Computed values

0.25 ML O(hcp)/Ru(0001)-(2×2), C atom (bonded to H and 2 N; C-N 1.32 to 1.33 Å) of intact adsorbed 1,2,4-triazole, coverage 0.99 × 10¹⁴ cm⁻² by r2SCAN ΔSCF on r2SCAN+rVV10 geometries (remark: its lab check passed, but had no case like this) → C 1s core-level binding energy relative to EF (calibrated against one experimental peak) 286.12 eV
clean C54-TiSi₂(001), C atom (bonded to 3 H and Si; one of 4 alike) of intact adsorbed SiMe3(NHSiMe3), coverage 0.64 × 10¹⁴ cm⁻² by PBEsol ΔSCF on r2SCAN+rVV10 geometries (remark: its lab check passed, but had no case like this; the thin slab distorts; the surface is metastable, as it has a lower form; a bond of the surface opens; the hole is probably overscreened in this small cell) → C 1s core-level binding energy relative to EF (calibrated against one experimental peak) 284.92 eV
clean (110)-oriented RuAl surface, C atom (bonded to H, O and 2 C) of intact adsorbed iPrOH, coverage 1.00 × 10¹⁴ cm⁻² by PBEsol ΔSCF on r2SCAN+rVV10 geometries (remark: its lab check passed, but had no case like this) → C 1s core-level binding energy relative to EF (calibrated against one experimental peak) 286.76 eV
Si(100)-(2×1) with the dangling bond of every dimer atom saturated by one H, C atom (in C5H9O2; bonded to 3 H and C; one of 2 alike) of reacted acetylacetone (enol) (turned into C5H9O2 (with H from the slab, on Si)), coverage 0.85 × 10¹⁴ cm⁻² by PBEsol ΔSCF on r2SCAN+rVV10 geometries (remark: other products may be lower) → C 1s BE (vs. E_vac of the adsorbate-free surface, one-point calibration to experiment) 289.21 eV
bare Cu(111), C atom (bonded to 3 H and Al; one of 2 alike) of intact adsorbed AlHMe2, coverage 1.14 per nm² by PBEsol ΔSCF on r2SCAN+rVV10 geometries (remark: its lab check passed, but had no case like this) → C 1s core-level binding energy relative to EF (calibrated against one experimental peak) 282.93 eV
β-Si₃N₄(0001) (6.0 NH₂/nm², 6.0 NH/nm²), C atom (in C4H11NSi; bonded to 3 H and C; one of 2 alike) of the adsorbed product of the step N-SiH2(NEt2)* + H → N-SiH2(NEtCHMe)* + H2 (earlier: SiH2(NEt2)2 binds at N-H and loses NEt2 as HNEt2), coverage 0.67 × 10¹⁴ cm⁻² by HSE06 ΔSCF on r2SCAN+rVV10 geometries (remark: its lab check passed, but had no case like this; the product may have lower forms) → C 1s BE (vs. E_vac of the adsorbate-free surface, one-point calibration to experiment) 289.35 eV
pristine CoSi₂(111) terminated by a complete Si–Co–Si triple layer, C atom (bonded to 3 H and O) of intact adsorbed SiMe3(OMe), coverage 0.91 × 10¹⁴ cm⁻² by r2SCAN ΔSCF on r2SCAN+rVV10 geometries (remark: its lab check passed, but had no case like this) → C 1s core-level binding energy relative to EF (calibrated against one experimental peak) 286.37 eV
dried amorphous SiO2, with strained, exposed Si and 1.4 free OH per nm², C atom (in C4H10O3P; bonded to 2 H, C and P) of reacted BuPO3H2 (split into C4H10O3P (on Si) and H (on O)), coverage 0.69 per nm² by PBEsol ΔSCF on r2SCAN+rVV10 geometries (remark: its lab check passed, but had no case like this; one small patch, and a learned potential made the glass; the surface is metastable, as it has a lower form; other products may be lower) → C 1s BE (vs. E_vac of the adsorbate-free surface, one-point calibration to experiment) 291.14 eV
amorphous HfO₂ bearing 6.7 OH groups per square nanometer, C atom (bonded to 2 C and S) of intact adsorbed PhSH, coverage 0.84 × 10¹⁴ cm⁻² by PBEsol ΔSCF on r2SCAN+rVV10 geometries (remark: its lab check passed, but had no case like this; one small patch, and a learned potential made the glass) → C 1s BE (vs. E_vac of the adsorbate-free surface, one-point calibration to experiment) 290.49 eV
GaN(10-10), with one NH2 on each top Ga and one H on each top N, C atom (in C6H6N; bonded to H and 2 C; one of 5 alike) of the adsorbed product of the step NH2* + aniline → NHPh* + NH3, coverage 1.01 per nm² by HSE06 ΔSCF on r2SCAN+rVV10 geometries (remark: its lab check passed, but had no case like this; the product may have lower forms) → C 1s BE (vs. E_vac of the adsorbate-free surface, one-point calibration to experiment) 288.28 eV
gaseous trimethoxy(phenyl)silane (SiPh(OMe)3), C atom (bonded to H and 2 C; C-C 1.39 Å; the lower in binding energy of 2 such; one of 2 alike), isolated, in vacuum by r2SCAN ΔSCF on r2SCAN+rVV10 geometries → C 1s core ionization energy (vacuum-level reference, calibrated using one measured peak) 290.14 eV, EB(C 1s) − EB(C 1s of C bonded to 4 H in gas-phase CH₄) -0.70 eV, C 1s XPS shift due to initial-state effects, relative to C with 4 bonded H neighbors in CH₄ vapor 0.75 eV, final-state term of ΔBE(C 1s) vs. gas-phase CH₄ (reference C bonded to 4 H) -1.45 eV
gaseous tricarbonyl(2,3-dimethylbutadiene)ruthenium (Ru(dmbd)(CO)3), C atom (bonded to O and Ru; one of 3 alike), isolated, in vacuum by HSE06 ΔSCF on r2SCAN+rVV10 geometries (remark: its lab check passed, but lacked some of these elements) → C 1s core ionization energy (vacuum-level reference, calibrated using one measured peak) 293.43 eV, EB(C 1s) − EB(C 1s of C bonded to 4 H in gas-phase CH₄) 2.59 eV
clean (110)-oriented NiAl surface, C atom (bonded to 3 H and N; one of 6 alike) of intact adsorbed SiH(NMe2)3, coverage 1.08 × 10¹⁴ cm⁻² by RPBE ΔSCF on r2SCAN+rVV10 geometries (remark: its lab check passed, but had no case like this; at best metastable, as a reacted form is lower; the hole is probably overscreened in this small cell) → C 1s core-level binding energy relative to EF (calibrated against one experimental peak) 286.21 eV
gaseous (bis(trimethylsilyl)amido)diethylindium (InEt2(hmds)), C atom (bonded to 3 H and Si; C-Si 1.89 Å; one of 2 alike), isolated, in vacuum by HSE06 ΔSCF on r2SCAN+rVV10 geometries (remark: its lab check passed, but lacked some of these elements) → C 1s core ionization energy (vacuum-level reference, calibrated using one measured peak) 289.67 eV, EB(C 1s) − EB(C 1s of C bonded to 4 H in gas-phase CH₄) -1.17 eV
amorphous InGaZnO₄ bearing 6.9 OH groups per square nanometer, C atom (in C4H10Al; bonded to 2 H, C and Al; C-C 1.53 Å, C-Al 1.97 Å) of reacted AlEt3 (split into C4H10Al (on O) and C2H5 (on Ga)), coverage 0.86 × 10¹⁴ cm⁻² by r2SCAN ΔSCF on r2SCAN+rVV10 geometries (remark: its lab check passed, but had no case like this; one small patch, and a learned potential made the glass; the surface is metastable, as it has a lower form; other products may be lower) → C 1s BE (vs. E_vac of the adsorbate-free surface, one-point calibration to experiment) 288.33 eV
pristine W(110), C atom (bonded to 2 H, O and C) of intact adsorbed EtOH, coverage 0.88 × 10¹⁴ cm⁻² by PBEsol ΔSCF on r2SCAN+rVV10 geometries (remark: its lab check passed, but had no case like this) → C 1s core-level binding energy relative to EF (calibrated against one experimental peak) 286.69 eV
0.5 ML O(3-fold hollow)/Mo(110)-(2×1), C atom (in C6H18HfN3; bonded to 3 H and N; one of 6 alike) of reacted Hf(NMe2)4 (split into C6H18HfN3 (on Mo and O) and C2H6N (on Mo)), coverage 0.89 × 10¹⁴ cm⁻² by PBEsol ΔSCF on r2SCAN+rVV10 geometries (remark: its lab check passed, but had no case like this; other products may be lower) → C 1s core-level binding energy relative to EF (calibrated against one experimental peak) 285.20 eV
bare Ir(111), C atom (in C2H6NSi; bonded to 3 H and N; one of 2 alike) of reacted SiH3(NMe2) (split into C2H6NSi (on Ir) and 3 × H (on Ir)), coverage 0.98 per nm² by PBEsol ΔSCF on r2SCAN+rVV10 geometries (remark: its lab check passed, but had no case like this; other products may be lower; the hole is probably overscreened in this small cell; a charge-transfer final state, so the main line may lie higher) → C 1s core-level binding energy relative to EF (calibrated against one experimental peak) 285.92 eV
pristine Al(111), C atom (bonded to H and 2 C; one of 5 alike) of intact adsorbed aniline, coverage 0.91 × 10¹⁴ cm⁻² by RPBE ΔSCF on r2SCAN+rVV10 geometries (remark: its lab check passed, but had no case like this) → C 1s core-level binding energy relative to EF (calibrated against one experimental peak) 284.73 eV
bare Rh(111), C atom (in C5H5Ru; bonded to H, 2 C and Ru; one of 5 alike) of the adsorbed product of the step RuCp2 → Ru(C5H5)* + C5H5*, coverage 1.01 per nm² by r2SCAN ΔSCF on r2SCAN+rVV10 geometries (remark: its lab check passed, but had no case like this; the product may have lower forms) → C 1s core-level binding energy relative to EF (calibrated against one experimental peak) 284.52 eV
gaseous di-sec-butylamine (HNsBu2), C atom (bonded to 3 H and C; the highest in binding energy of 3 such), isolated, in vacuum by r2SCAN ΔSCF on r2SCAN+rVV10 geometries → C 1s core ionization energy (vacuum-level reference, calibrated using one measured peak) 290.52 eV, EB(C 1s) − EB(C 1s of C bonded to 4 H in gas-phase CH₄) -0.32 eV, C 1s XPS shift due to initial-state effects, relative to C with 4 bonded H neighbors in CH₄ vapor 0.34 eV, final-state term of ΔBE(C 1s) vs. gas-phase CH₄ (reference C bonded to 4 H) -0.66 eV
gaseous tris(tert-butoxy)(hydroxy)silane (Si(OH)(OtBu)3), C atom (bonded to 3 H and C; one of 9 alike), isolated, in vacuum by HSE06 ΔSCF on r2SCAN+rVV10 geometries → C 1s core ionization energy (vacuum-level reference, calibrated using one measured peak) 290.19 eV, EB(C 1s) − EB(C 1s of C bonded to 4 H in gas-phase CH₄) -0.65 eV
pristine Co(0001), C atom (in CH3O2S; bonded to 3 H and S) of reacted MeSO3H (split into CH3O2S (on Co) and OH (on Co)), coverage 1.19 × 10¹⁴ cm⁻² by PBEsol ΔSCF on r2SCAN+rVV10 geometries (remark: its lab check passed, but had no case like this; other products may be lower) → C 1s core-level binding energy relative to EF (calibrated against one experimental peak) 285.14 eV
gaseous tris(N,N'-diisopropylformamidinato)indium (In(iPr-fmd)3), C atom (bonded to 3 H and C; one of 12 alike), isolated, in vacuum by PBEsol ΔSCF on r2SCAN+rVV10 geometries (remark: its lab check passed, but lacked some of these elements) → C 1s core ionization energy (vacuum-level reference, calibrated using one measured peak) 289.83 eV, EB(C 1s) − EB(C 1s of C bonded to 4 H in gas-phase CH₄) -1.01 eV
clean (0001) face of Al₂O₃ in the alpha phase, C atom (bonded to H, O and 2 C) of intact adsorbed iPrOH, coverage 0.73 × 10¹⁴ cm⁻² by r2SCAN ΔSCF on r2SCAN+rVV10 geometries → C 1s BE (vs. E_vac of the adsorbate-free surface, one-point calibration to experiment) 292.78 eV
clean (100)-oriented TiN surface, C atom (bonded to 3 H and Ga, and to Ti of the surface) of intact adsorbed GaMe3, coverage 0.86 × 10¹⁴ cm⁻² by r2SCAN ΔSCF on r2SCAN+rVV10 geometries (remark: its lab check passed, but had no case like this; the hole is probably overscreened in this small cell) → C 1s core-level binding energy relative to EF (calibrated against one experimental peak) 284.61 eV
gaseous trimethyl(methylcyclopentadienyl)platinum (Pt(MeCp)Me3), C atom (bonded to H, 2 C and Pt; C-C 1.43 Å, C-Pt 2.33 Å; one of 2 alike), isolated, in vacuum by HSE06 ΔSCF on r2SCAN+rVV10 geometries (remark: its lab check passed, but lacked some of these elements) → C 1s core ionization energy (vacuum-level reference, calibrated using one measured peak) 290.06 eV, EB(C 1s) − EB(C 1s of C bonded to 4 H in gas-phase CH₄) -0.78 eV
gaseous triethylphosphine (PEt3), C atom (bonded to 3 H and C; one of 3 alike), isolated, in vacuum by HSE06 ΔSCF on r2SCAN+rVV10 geometries → C 1s core ionization energy (vacuum-level reference, calibrated using one measured peak) 290.50 eV, EB(C 1s) − EB(C 1s of C bonded to 4 H in gas-phase CH₄) -0.34 eV
H-terminated Si₀.₅Ge₀.₅(100)-(2×1) (one H per dimer atom), C atom (in C5H3F6O2; bonded to 2 C and O) of reacted hexafluoroacetylacetone (enol) (turned into C5H3F6O2 (with H from the slab, on Si)), coverage 0.82 × 10¹⁴ cm⁻² by PBEsol ΔSCF on r2SCAN+rVV10 geometries (remark: its lab check passed, but had no case like this; one random arrangement of the alloy; other products may be lower) → C 1s BE (vs. E_vac of the adsorbate-free surface, one-point calibration to experiment) 291.56 eV
bare GaAs(110), C atom (in C2H6N; bonded to 3 H and N; one of 2 alike) of the adsorbed product of the step SiMe3(NMe2) → SiMe3* + NMe2*, coverage 0.74 per nm² by HSE06 ΔSCF on r2SCAN+rVV10 geometries (remark: its lab check passed, but had no case like this; the product may have lower forms) → C 1s BE (vs. E_vac of the adsorbate-free surface, one-point calibration to experiment) 289.69 eV